Calculated properties

| Compound | Symmetry | System | Functional | Remark | Result |
|---|---|---|---|---|---|
| Sr2Hf2ZrO8 | C2/m | on the lattice of Ba2Hf2ZrO8 | r2SCAN | - | effective mass of electrons 1.34 m0 |
| Hf6PtAl2 | P-62m | -0.8% uniaxial strain along [1-100] | SevenNet-l3i5 (machine-learned potential) | - | E(ε) − E(0) 0.339 meV atom⁻¹; uniaxial tensile stress (negative in compression) -0.674 GPa |
| BaPrAlO4 | Fmm2 | - | PBEsol | - | volume 13.0 Å³/atom |
| Ga4Al4P5As3 | Pmm2 | at 8 GPa | r2SCAN | - | longest center-to-vertex distance in the As coordination polyhedron 2.377 Å; volumetric change -7.715 % |
| Y2PtZn | P4/mmm | on the lattice of Y2NiZn | HSE06 | - | density of states within about 0.2 eV of the Fermi energy 0.455 states/eV per atom; mean Fermi speed 5.419 10⁵ m/s; Voigt–Reuss–Hill shear modulus 46.96 GPa; Young's modulus (Voigt–Reuss–Hill average) 121.8 GPa; C11 164.0 GPa; C12 73.08 GPa |
| Cr2Rh3 | I4/mmm | - | r2SCAN | - | density of states within about 0.2 eV of the Fermi energy 0.919 states/eV per atom |
| Mg2YTaO6 | R3 | - | MACE-MPA-0 (machine-learned potential) | without LO-TO splitting | top zone-centre optical mode 728 cm^-1 |
| TiFe2CoNi | P4mm | - | PET-OMat-S (machine-learned potential) | without LO-TO splitting | top zone-centre optical mode 279 cm^-1 |